Computed values

At the r2SCAN shifted to the HSE06 gap level, Na4Zr5O12 (P-3m1) shows a real part of the refractive index at 589 nm with the electric field perpendicular to c of 1.90 and a refractive index for 589 nm light polarised parallel to the c-axis of 1.92.
At the r2SCAN+rVV10 shifted to the HSE06 gap level, C5H9N3O2 (P21/c, No. 14) shows a RI at 589 nm (vibration direction 26° from a) of 1.51, an index of refraction for b-polarized light (589 nm) of 1.68 and a refractive index at 589 nm at 30° to the c axis of 1.71.
At the r2SCAN+rVV10 shifted to the HSE06 gap level, Rb3HoAc2Te6 (C2/m, No. 12) shows a RI (λ = 589 nm, ⊥ ab plane) of 2.45, an index of refraction for b-polarized light (589 nm) of 2.65 and a refractive index along the a axis at 589 nm of 2.65.
According to r2SCAN+rVV10 shifted to the HSE06 gap, KInGa2Br8 (P-3, No. 147) has a real part of the refractive index at 589 nm with the electric field perpendicular to c of 1.91 and a refractive index for 589 nm light polarised parallel to the c-axis of 1.96.
At the r2SCAN shifted to the HSE06 gap level, Ba2H3F (Pmc21, No. 26) shows a refractive index along the a axis at 589 nm of 1.87, an index of refraction for b-polarized light (589 nm) of 1.91 and a refractive index for 589 nm light polarised parallel to the c-axis of 1.89.
According to r2SCAN+rVV10 shifted to the HSE06 gap, Sr3AsN (P21/m, No. 11) has a RI at 589 nm (vibration direction 42° from a) of 2.73, an index of refraction for b-polarized light (589 nm) of 2.81 and a refractive index at 589 nm at 27° to the c axis of 3.08.
At the r2SCAN+rVV10 shifted to the HSE06 gap level, Na3La2NdTe6 (C2/m, No. 12) shows a RI (λ = 589 nm, ⊥ ab plane) of 2.79, an index of refraction for b-polarized light (589 nm) of 3.03 and a refractive index along the a axis at 589 nm of 3.03.
At the r2SCAN+rVV10 shifted to the HSE06 gap level, K2Tl3Cl5 (C2/m, No. 12) shows an index of refraction for b-polarized light (589 nm) of 1.92, a refractive index at 589 nm nearly normal to the ab plane of 1.99 and a RI at 589 nm (vibration direction 5° from a) of 2.02.
According to r2SCAN+rVV10 shifted to the HSE06 gap, C15H18N2O4S (P-1, No. 2) has an index of refraction at 589 nm approximately perpendicular to the bc-plane of 1.58, a refractive index at 589 nm at 3° to the c axis of 1.85 and a refractive index at 589 nm in a direction 8° from the b axis of 1.86.
At the r2SCAN+rVV10 shifted to the HSE06 gap level, BaAg2SiTe2S2 (C2, No. 5) shows a RI at 589 nm (vibration direction 8° from a) of 2.70, an index of refraction for b-polarized light (589 nm) of 3.02 and a refractive index at 589 nm nearly normal to the ab plane of 3.04.
According to r2SCAN+rVV10 shifted to the HSE06 gap, Rh(SH)S (R3m, No. 160) has a real part of the refractive index at 589 nm with the electric field perpendicular to c of 3.35 and a refractive index for 589 nm light polarised parallel to the c-axis of 3.15.
According to r2SCAN+rVV10 shifted to the HSE06 gap, Cs2SnS3 (C2/m, No. 12) has an index of refraction for b-polarized light (589 nm) of 1.96, a RI at 589 nm (vibration direction 48° from a) of 2.08 and a refractive index at 589 nm at 13° to the c axis of 2.09.
At the r2SCAN+rVV10 shifted to the HSE06 gap level, RbPuSnS3 (P21/m) shows a refractive index at 589 nm at 32° to the c axis of 2.32, a RI at 589 nm (vibration direction 49° from a) of 2.63 and a refractive index n for 589 nm light polarised nearly perpendicular to (010) of 2.88.
According to r2SCAN shifted to the HSE06 gap, NdS2 (neodymium disulfide) (P21/c, No. 14) has a RI at 589 nm (vibration direction 3° from a) of 2.81, an index of refraction for b-polarized light (589 nm) of 3.06 and a refractive index at 589 nm nearly normal to the ab plane of 3.33.
At the r2SCAN shifted to the HSE06 gap level, Sr2EuV2O8 (R-3m) shows a real part of the refractive index at 589 nm with the electric field perpendicular to c of 1.90 and a refractive index for 589 nm light polarised parallel to the c-axis of 1.96.
According to r2SCAN+U shifted to the HSE06 gap, Zn3MnO4 (Pmn21, No. 31) has a refractive index along the a axis at 589 nm of 2.03, an index of refraction for b-polarized light (589 nm) of 2.05 and a refractive index for 589 nm light polarised parallel to the c-axis of 2.14.
At the r2SCAN+rVV10 shifted to the HSE06 gap level, TlCaSeI (R3m, No. 160) shows a real part of the refractive index at 589 nm with the electric field perpendicular to c of 2.48 and a refractive index for 589 nm light polarised parallel to the c-axis of 2.57.
According to r2SCAN shifted to the HSE06 gap, Ra2LaAmO6 (I4/m, No. 87) has a real part of the refractive index at 589 nm with the electric field perpendicular to c of 2.14 and a refractive index for 589 nm light polarised parallel to the c-axis of 2.17.
According to r2SCAN+U shifted to the HSE06 gap, Ca3Mo2Si4O14 (C2/c, No. 15) has an index of refraction at 589 nm approximately perpendicular to the bc-plane of 1.84, an index of refraction for b-polarized light (589 nm) of 1.87 and a refractive index at 589 nm at 10° to the c axis of 1.92.
According to r2SCAN shifted to the HSE06 gap, SrPt4As6 (C2/c, No. 15) has an index of refraction at 589 nm approximately perpendicular to the bc-plane of 4.67, a refractive index at 589 nm at 7° to the c axis of 5.01 and an index of refraction for b-polarized light (589 nm) of 5.04.
According to r2SCAN shifted to the HSE06 gap, CaAl4O7 (monocalcium dialuminate) (Pmn21, No. 31) has a refractive index along the a axis at 589 nm of 1.61, an index of refraction for b-polarized light (589 nm) of 1.61 and a refractive index for 589 nm light polarised parallel to the c-axis of 1.60. Experiment gives CaAl4O7 (C2/c) a refractive index of 1.64 (single crystal, approximate, 0.4% Nd).
According to r2SCAN shifted to the HSE06 gap, LaZnAl11O19 (P63mc, No. 186) has a real part of the refractive index at 589 nm with the electric field perpendicular to c of 1.75 and a refractive index for 589 nm light polarised parallel to the c-axis of 1.74.
According to r2SCAN shifted to the HSE06 gap+SOC, PbUO4 (lead uranate) (Pbcm, No. 57) has a refractive index along the a axis at 589 nm of 2.37, an index of refraction for b-polarized light (589 nm) of 2.33 and a refractive index for 589 nm light polarised parallel to the c-axis of 2.27.
At the r2SCAN+U shifted to the HSE06 gap level, KVO(AsO4) (Pna21) shows a refractive index along the a axis at 589 nm of 1.86, an index of refraction for b-polarized light (589 nm) of 1.85 and a refractive index for 589 nm light polarised parallel to the c-axis of 1.93.
At the r2SCAN+rVV10 shifted to the HSE06 gap level, C11H12Cl2N6O (P-1, No. 2) shows a RI at 589 nm (vibration direction 26° from a) of 1.67, a refractive index at 589 nm in a direction 23° from the b axis of 1.86 and a refractive index at 589 nm at 36° to the c axis of 2.05.
According to r2SCAN+rVV10 shifted to the HSE06 gap, RbK3Au2Bi2 (Pm, No. 6) has a refractive index at 589 nm at 36° to the c axis of 3.18, an index of refraction for b-polarized light (589 nm) of 4.68 and a RI at 589 nm (vibration direction 53° from a) of 5.38.
At the r2SCAN shifted to the HSE06 gap level, ZnSnO3 (zinc tin trioxide) (Pnma, No. 62) shows a refractive index along the a axis at 589 nm of 2.07, an index of refraction for b-polarized light (589 nm) of 2.05 and a refractive index for 589 nm light polarised parallel to the c-axis of 2.05.
At the r2SCAN shifted to the HSE06 gap level, Nd5As2O10Cl (C2/m, No. 12) shows a refractive index at 589 nm at 7° to the c axis of 1.99, an index of refraction for b-polarized light (589 nm) of 2.05 and an index of refraction at 589 nm approximately perpendicular to the bc-plane of 2.07.
According to r2SCAN+rVV10 shifted to the HSE06 gap, K6SI2Cl2 (C2/m, No. 12) has an index of refraction for b-polarized light (589 nm) of 1.65, a RI at 589 nm (vibration direction 30° from a) of 1.66 and a refractive index at 589 nm at 50° to the c axis of 1.68.
According to r2SCAN+rVV10 shifted to the HSE06 gap, C5H5N9O6 (P-1, No. 2) has a refractive index at 589 nm in a direction 50° from the b axis of 1.64, a RI at 589 nm (vibration direction 32° from a) of 1.96 and a refractive index at 589 nm at 32° to the c axis of 2.13.
At the r2SCAN+U shifted to the HSE06 gap level, CeOF (cerium oxide fluoride) (P4/nmm, No. 129) shows a real part of the refractive index at 589 nm with the electric field perpendicular to c of 1.84 and a refractive index for 589 nm light polarised parallel to the c-axis of 1.81.
At the r2SCAN shifted to the HSE06 gap level, Eu2SiO4(CO3) (P-1, No. 2) shows a refractive index at 589 nm at 13° to the c axis of 1.86, a refractive index at 589 nm in a direction 18° from the b axis of 2.04 and a RI at 589 nm (vibration direction 24° from a) of 2.10.